DFT results

Crystal  Symmetry  System  Theory  Result  measured
antiperovskite La₃InO  No. 221  -  r2SCAN+rVV10  computed Eg 0.00 eV  band gap 0 eV (perovskite, a metal, no gap)
W₇Ni₈Pd₉  No. 47  -  r2SCAN meta-GGA  bulk modulus B0 254 GPa  -
KSc₅S₆  No. 164  -  r2SCAN meta-GGA  total magnetic moment per atom 0.00 μB/atom  -
BaCu2Ga  R-3m  -  DFT (PBEsol)  rigidity modulus 23 GPa; E 61 GPa  -
RhGeTe  No. 14  -  r2SCAN+rVV10  computed minimum direct energy gap 0.74 eV  -
MgTi5O10  P21/m  -  r2SCAN meta-GGA  mean atomic volume 11.5 Å^3/atom  -
Ti3Ir2SnO  Fd-3m  (100) surface  r2SCAN meta-GGA  surface energy per unit area 1.88 J/m2  -
Sn₄SF₆  No. 146  -  optB86b-vdW  mean atomic volume 19.2 Å^3/atom  -